Calculations on tetragonal Ru3PtGeSi3 (space group P4mm, tetragonal) with r2SCAN+SOC yield a density of states within about 0.2 eV of the Fermi level of 0.374 states/eV per atom.
With DFT-PBEsol, we obtain for IrNi5 (space group P-62m) a density of states within about 0.2 eV of the Fermi level of 1.596 states/eV per atom, a spin polarisation near the Fermi level of -53.58 %, a shear modulus (Hill average) of 92.77 GPa, a Young's modulus (Hill average) of 247.2 GPa, an elastic constant C11 of 396.5 GPa and an elastic constant C12 of 179.6 GPa.
Calculations on Ba5AuAg4 (space group P4/mmm) with HISS yield a density of states within about 0.2 eV of the Fermi level of 0.762 states/eV per atom.
With MGGAC, we obtain for the tetragonal BaAu2SnSb(100) surface (space group I-4m2, tetragonal) (7.1 Å film) a density of states within about 0.2 eV of the Fermi level of 0.478 states/eV per atom.
With vdW-DF2, we obtain for the tetragonal Sr5Ca(110) surface (space group P4/mmm, tetragonal) (13.1 Å film) a density of states within about 0.2 eV of the Fermi level of 1.236 states/eV per atom.
Calculations on rhombohedral Mn2AuN (space group R-3m, rhombohedral) with DFT-r2SCAN yield a density of states within about 0.2 eV of the Fermi level of 0.528 states/eV per atom, a mean Fermi velocity of 3.106 10⁵ m/s, a spin polarisation near the Fermi level of -10.44 % and a largest spin moment on one atom of 2.857 μB.
With DFT-PBEsol, we obtain for rhombohedral Au2CuZn4 (space group R-3m, rhombohedral) a density of states within about 0.2 eV of the Fermi level of 0.269 states/eV per atom.
With DFT-HSE06, we obtain for the (110) surface of Ca2In2Bi3 (space group C2/m) (8.7 Å film) a density of states within about 0.2 eV of the Fermi level of 0.441 states/eV per atom.